DFT results

W3Ge2Si4 (Fmm2), neutral Ge_Si (next to 5 Si and 5 W), 27 atoms per supercell; DFT-PBE; DOS within ~0.4 eV of E_F: 0.191 states/eV per atom
Pt2Si (P31m), neutral Pt-on-Si antisite (site 2 of 2), 27-atom cell; SCAN; DOS within ~0.4 eV of E_F: 0.406 states/eV per atom
tantalum niobium carbide (TaNb2C3) (P-3m1), Sb_Nb, 1 in every 8 substituted; BLYP; DOS within ~0.4 eV of E_F: 0.310 states/eV per atom
rhodium telluride (Rh3Te4) (C2/m); DFT-PBEsol; DOS within ~0.4 eV of E_F: 0.570 states/eV per atom
SnSSe (P-6m2); r2SCAN+rVV10 (remark: doubtful: it relaxed to a cell whose proportions differ from the given one's by over 8%); DOS within ~0.4 eV of E_F: 0.230 states/eV per atom
Cd6S5Se (P-3m1), As_S (site 2 of 3), 1 in every 15 substituted; PBE+D3 (remark: doubtful); DOS within ~0.4 eV of E_F: 0.184 states/eV per atom
NbMoAl10 intermetallic (R-3), Zn_Al (next to 9 Al and 3 Nb), 10% Zn doping; DFT (LDA); DOS within ~0.4 eV of E_F: 0.398 states/eV per atom
TiPdGe (P31m); DFT-PBE; DOS within ~0.4 eV of E_F: 0.661 states/eV per atom
YCoGa5 intermetallic (P4/mmm), neutral H_i, 28 atoms per supercell; DFT-PBEsol; DOS within ~0.4 eV of E_F: 0.346 states/eV per atom
tantalum niobium carbide (Ta3NbC4) (Pm-3m); DFT-PBE (remark: doubtful: the k-mesh, or the interpolation on it, may be too coarse); DOS within ~0.4 eV of E_F: 0.332 states/eV per atom
AlCu (R-3m); DFT-PBE; DOS within ~0.4 eV of E_F: 0.326 states/eV per atom
HfZrCN (R3m), neutral V_Zr, 28 atoms per supercell; DFT-PBEsol; DOS within ~0.4 eV of E_F: 0.169 states/eV per atom
iron cobalt boride (FeCoB2) (Pmn21), neutral Co_Fe, 32 atoms per supercell; DFT-PBEsol; DOS within ~0.4 eV of E_F: 0.668 states/eV per atom; spin polarization around the Fermi energy: -47.89 %; total spin magnetic moment of the cell: 7.229 μ_B; largest single-site spin moment (m_max): 1.084 μ_B
AgAl5 intermetallic (C2/m); TPSS; DOS within ~0.4 eV of E_F: 0.354 states/eV per atom
calcium hafnium tin carbide (Ca3Hf3Sn2C2) (P-4m2), Ta_Hf (site 1 of 2), 16.7% Ta doping; DFT-PBEsol; DOS within ~0.4 eV of E_F: 0.483 states/eV per atom
hafnium titanium silicide (HfTi3Si8) (Amm2), In_Si (next to 2 Hf, 6 Si and 4 Ti), 12.5% In doping; DFT (LDA); DOS within ~0.4 eV of E_F: 0.318 states/eV per atom